Calculated properties

crystal; space group; system; functional; distance between Re and its nearest neighbor O in the +2 charge state [Å]; displacement of Re from the lattice site in charge state +2 [Å]; distance between Re and its nearest neighbor O in the 0 charge state [Å]; displacement of Re from the lattice site in charge state 0 [Å]; distance between Re and its nearest neighbor O in the -2 charge state [Å]; displacement of Re from the lattice site in charge state -2 [Å]
PbZrO3; Pbam; Re on Pb's site, on the 4h site with 8 O neighbours at a mean 2.73 Å; HSE06; 1.99; 0.60; 2.00; 1.31; 2.05; 1.48